Computed values

Within a collision-limit estimate on CCSD(T)//PBE0-D3(BJ), the gas-phase reaction SnMe3(O2CH) → SnMe3 + O2CH (remark: not checked against measurements; a large T1 diagnostic; the program warned about an electronic state) is found to have an upper bound on log10(k∞/s⁻¹) at 200 °C of -27.7, an upper bound on log10(k∞/s⁻¹) at 300 °C of -19.5 and an upper bound on log10(k∞/s⁻¹) at 400 °C of -13.8. the gas-phase reaction AlH3(thf) → AlH3 + THF (thf: tetrahydrofuran) was studied in a collision-limit estimate on CCSD(T)//PBE0-D3(BJ) (remark: not checked against measurements), where its upper bound on log10(k∞/s⁻¹) at 200 °C equals 5.1, its upper bound on log10(k∞/s⁻¹) at 300 °C equals 7.2 and its upper bound on log10(k∞/s⁻¹) at 400 °C equals 8.6. Within a collision-limit estimate on PBE0-D3(BJ), the gas-phase reaction MgCp(SiMe3) → MgCp + SiMe3 (remark: not checked against measurements) is found to have an upper bound on log10(k∞/s⁻¹) at 400 °C of 0.0. the gas-phase reaction AuMe3(PF3) → AuMe3 + PF3 was studied in a collision-limit estimate on ωB97M(2)//PBE0-D3(BJ) (remark: not checked against measurements), where its upper bound on log10(k∞/s⁻¹) at 200 °C equals 6.3, its upper bound on log10(k∞/s⁻¹) at 300 °C equals 8.5 and its upper bound on log10(k∞/s⁻¹) at 400 °C equals 10.0. the gas-phase reaction ZrCl3(OPh) → ZrCl3 + OPh was studied in a collision-limit estimate on ωB97M-V//PBE0-D3(BJ) (remark: not checked against measurements), where its upper bound on log10(k∞/s⁻¹) at 200 °C equals -26.1, its upper bound on log10(k∞/s⁻¹) at 300 °C equals -18.2 and its upper bound on log10(k∞/s⁻¹) at 400 °C equals -12.7. the gas-phase reaction CuCp(NCMe) → CuCp + MeCN (NCMe: acetonitrile) was studied in a collision-limit estimate on PBE0-D3(BJ) (remark: not checked against measurements), where its upper bound on log10(k∞/s⁻¹) at 200 °C equals 0.2, its upper bound on log10(k∞/s⁻¹) at 300 °C equals 3.2 and its upper bound on log10(k∞/s⁻¹) at 400 °C equals 5.3. the gas-phase reaction Bi(SiH3)3 → Bi(SiH3)2 + SiH3 was studied in a collision-limit estimate on ωB97M-V//PBE0-D3(BJ) (remark: not checked against measurements), where its upper bound on log10(k∞/s⁻¹) at 300 °C equals -1.7 and its upper bound on log10(k∞/s⁻¹) at 400 °C equals 1.3. Within a collision-limit estimate on ωB97M-V//PBE0-D3(BJ), the gas-phase reaction WCl5(NH3) → WCl5 + NH3 (remark: not checked against measurements; spin-orbit coupling is treated only roughly) is found to have an upper bound on log10(k∞/s⁻¹) at 200 °C of 4.9, an upper bound on log10(k∞/s⁻¹) at 300 °C of 7.0 and an upper bound on log10(k∞/s⁻¹) at 400 °C of 8.5. Within a collision-limit estimate on ωB97M-V//PBE0-D3(BJ), the gas-phase reaction Mo(CO)5(NCMe) → Mo(CO)4(NCMe) + CO (NCMe: acetonitrile) (remark: not checked against measurements) is found to have an upper bound on log10(k∞/s⁻¹) at 200 °C of 2.5, an upper bound on log10(k∞/s⁻¹) at 300 °C of 5.3 and an upper bound on log10(k∞/s⁻¹) at 400 °C of 7.2. Within a collision-limit estimate on ωB97M-V//PBE0-D3(BJ), the gas-phase reaction AlBr3(py) → AlBr3 + pyridine (py: pyridine) (remark: not checked against measurements) is found to have an upper bound on log10(k∞/s⁻¹) at 200 °C of 0.3. the gas-phase reaction Hf(OMe)4 → Hf(OMe)3 + OMe was studied in a collision-limit estimate on CCSD(T)//PBE0-D3(BJ) (remark: not checked against measurements), where its upper bound on log10(k∞/s⁻¹) at 200 °C equals -34.7, its upper bound on log10(k∞/s⁻¹) at 300 °C equals -25.1 and its upper bound on log10(k∞/s⁻¹) at 400 °C equals -18.3. Within a collision-limit estimate on ωB97M(2)//PBE0-D3(BJ), the gas-phase reaction [Al(SiH3)3]2 → 2 Al(SiH3)3 (remark: not checked against measurements) is found to have an upper bound on log10(k∞/s⁻¹) at 200 °C of 8.3, an upper bound on log10(k∞/s⁻¹) at 300 °C of 10.2 and an upper bound on log10(k∞/s⁻¹) at 400 °C of 11.6.